Computed values

PBEsol at r²SCAN's lattice run on 4H-SiC, boron–oxygen complex (B_C–O_i), 4H host, defect with charge -1 and Cs point-group symmetry finished: O–B bond length at the defect = 1.429 Å